DFT results

Within PET-OMat-S (machine-learned potential), GaLu$_{3}$Zn$_{2}$ [P4/mmm] is found to have a lowest optical phonon frequency at Γ (imaginary shown as negative) of 65.74 1/cm.
ordered GaP$_{0.2}$Sb$_{0.8}$ [R3m] was studied in PBEsol, where its lowest optical phonon frequency at Γ (imaginary shown as negative) equals 33.87 1/cm.
Within PBEsol, Au$_{3}$PbSr$_{2}$ [R$\bar{3}$m] is found to have a lowest optical phonon frequency at Γ (imaginary shown as negative) of 36.08 1/cm.
Within r²SCAN, Cd2OS [P3m1] (at 0.5 GPa) is found to have a lowest optical phonon frequency at Γ (imaginary shown as negative) of 41.03 1/cm.
Within PBEsol, TiHfNiAu [P4mm] is found to have a lowest optical phonon frequency at Γ (imaginary shown as negative) of 99.78 1/cm, a phonon-limited basal-plane resistivity at 300 K of 16.20 μΩ·cm, a phonon-limited resistivity along the c axis at 300 K of 24.32 μΩ·cm, an electron-phonon interaction constant lambda of 0.253 and a mean free path of electrons at 300 K of 7.441 nm.
Within PBEsol, Co$_{4}$Fe$_{3}$Ge [P4/mmm] (external pressure of 8 GPa) is found to have a lowest optical phonon frequency at Γ (imaginary shown as negative) of 132.4 1/cm.
Within r²SCAN, In$_{3}$O$_{7}$P [R3m] is found to have a lowest optical phonon frequency at Γ (imaginary shown as negative) of 18.55 1/cm.
L12 CoNi$_{3}$ was studied in LDA, where its lowest optical phonon frequency at Γ (imaginary shown as negative) equals 219.4 1/cm.